| formula | space group | theory | V/N [Å^3/atom] |
|---|---|---|---|
| TiSTe | No. 156 | PBE+D3(BJ) | 21.8 |